DFT results

PBEsol predicts that RePt₉ (P6̄m2) has an average DOS within approximately ±0.2 eV of the Fermi level of 1.488 states/eV per atom.